Calculated properties

Q: What does r2SCAN meta-GGA give for Ga₅Ir₆Ni (Immm, orthorhombic)?
A: The avg. Bader vol. (Ni) is 9.7 Å^3, the avg. Bader vol. (Ir) is 17.6 Å^3 and the avg. Bader vol. (Ga) is 9.6 Å^3.

Task: estimate the r2SCAN meta-GGA result for Na2PdAuIn4 (Amm2).
Answer: real permittivity ε′ at 633 nm -10 and ε_2 at 633 nm 19

Q: What does r2SCAN+rVV10 shifted to the HSE06 gap give for TlAcSe2 (R-3m)?
A: The n_∞ is 2.59, the optical dielectric constant is 6.73, the refractive index n (λ = 589 nm) is 2.82, the long-wavelength birefringence is 0.014, the birefringence (λ = 589 nm) is 0.014 and the direct absorption edge (α = 1 μm⁻¹) is 2.95 eV.

Task: estimate the r2SCAN meta-GGA result for Ca₄Si₃O₁₁H₂ (Ama2, orthorhombic).
Answer: minimum hydrogen–oxygen bond distance d_min 0.96 Å, minimum silicon–oxygen bond distance d_min 1.59 Å and minimum calcium–oxygen bond distance d_min 2.25 Å

Q: What does r2SCAN meta-GGA give for Sc₂Se₃ (C2/m, monoclinic)?
A: The shear modulus is 36.5 GPa, the elastic modulus (E) is 88.8 GPa, the Poisson's ratio ν is 0.22, the crystal density is 4.49 g/cc, the bulk modulus B is 52.2 GPa and the universal anisotropy factor A_U is 0.10.
In experiments on Sc2Se3 (Sc2S3 type, orthorhombic, Fddd), the density is 4.55 g/cm³ (298 K).

Q: What does r2SCAN meta-GGA give for CoHoGe₂ (Cmcm, orthorhombic)?
A: The minimum cobalt–germanium bond distance d_min is 2.23 Å and the minimum holmium–germanium bond distance d_min is 3.07 Å.

Task: estimate the r2SCAN+rVV10 result for Cr₂MnK₂Se₆ (C2/m, monoclinic).
Answer: ⟨μ_spin(Mn)⟩ including induced moments 3 Bohr magnetons and ⟨μ_spin(Cr)⟩ including induced moments 3 Bohr magnetons

Task: estimate the r2SCAN+U result for MoNiO₄ (P2₁/c, monoclinic).
Answer: electron effective mass for density of states calculations 12 m0, electron effective density of states (Nc) at 300 K 1e+21 cm^-3, E(next same-spin CB) − E(lowest CB) 0.00 eV, m_h* 12 m0, hole density-of-states effective mass 9.3 m0 and effective density of states in the valence band at 300 K 7.1e+20 cm^-3

Q: What does r2SCAN meta-GGA give for AlZnBaSi₂ (I-4m2, tetragonal)?
A: The shear modulus is 29.6 GPa, the elastic modulus (E) is 77.0 GPa, the Poisson's ratio ν is 0.30, the crystal density is 4.54 g/cc, the bulk modulus B is 64.6 GPa and the universal anisotropy factor A_U is 3.6.

Task: estimate the r2SCAN meta-GGA result for CuPt₄Ca₂P₃ (P-4m2, tetragonal).
Answer: real permittivity ε′ at 633 nm 1.0 and ε_2 at 633 nm 14

Q: What does r2SCAN meta-GGA give for Pd₅Sb (C2/m, monoclinic)?
A: The Im ε_inter at ħω = 3 eV is 10 and the Im ε_inter at ħω = 5 eV is 6.1.

Task: estimate the r2SCAN meta-GGA result for Rh₃MgCa₂ (P6₃/mmc, hexagonal).
Answer: bulk modulus B_0 98 GPa

Q: What does r2SCAN+rVV10 give for C₁₀H₁₃NO₃ (P-1, triclinic)?
A: The calculated electronic band gap is 2.6 eV.

Task: estimate the r2SCAN+rVV10 shifted to the HSE06 gap result for UInBr₆ (C2/m, monoclinic).
Answer: principal index of refraction at λ = 589 nm with vibration direction 34° from c 0.93, index of refraction at 48° to the a-axis for a wavelength of 589 nm 2.11 and b-axis refractive index at 589 nm 2.18

Task: estimate the r2SCAN meta-GGA result for Mg10In6Ga (P-31m).
Answer: volume per atom 23 Å³/atom

Q: What does r2SCAN+rVV10 give for α-ThCl₄?
A: The ΔE_f is -2.6 eV/atom.
In the lab, it shows a formation enthalpy of -1186.8 kJ/mol (tetragonal, 298 K).